formula  space group  system  functional  remark  result
PtLa$_{2}$Ge  No. 38  -  HISS  -  density of states within about 0.2 eV of the Fermi level 0.282 states/eV per atom; mean Fermi velocity 4.686 10⁵ m/s
AuPdCuZr  No. 47  -  r2SCAN  -  density of states within about 0.2 eV of the Fermi level 1.020 states/eV per atom; mean Fermi velocity 2.991 10⁵ m/s
AlPtSr  No. 189  -  vdW-DF-cx  -  density of states within about 0.2 eV of the Fermi level 0.496 states/eV per atom
CaRu2As2  I4/mmm  -  SCAN  -  density of states within about 0.2 eV of the Fermi level 0.282 states/eV per atom
CuAl2-type In$_{2}$Cu  -  -  TM  -  density of states within about 0.2 eV of the Fermi level 0.347 states/eV per atom
Zn$_{3}$BaSi  No. 160  on the lattice of BaAu3Si  BEEF-vdW  doubtful  density of states within about 0.2 eV of the Fermi level 0.583 states/eV per atom
SnZrTiHf  No. 99  on the lattice of HfTiNbSn  HSE06  -  density of states within about 0.2 eV of the Fermi level 0.916 states/eV per atom; mean Fermi velocity 3.323 10⁵ m/s
GaZnZr$_{2}$  No. 123  -  LDA  -  density of states within about 0.2 eV of the Fermi level 0.793 states/eV per atom; mean Fermi velocity 3.386 10⁵ m/s